{"formula": "VMoC", "sg": "P3m1, #156", "case": "+1% equibiaxial strain in (112̄0), other strain components zero", "xc": "PBE", "near-Fermi-level density of states (DOS, window half-width ≈ 0.2 eV) [states/eV per atom]": 0.506, "average v_F [10⁵ m/s]": 4.437, "elastic strain energy [meV atom⁻¹]": 4.213, "mean in-plane stress σ_∥ (positive = tensile) [GPa]": 5.723}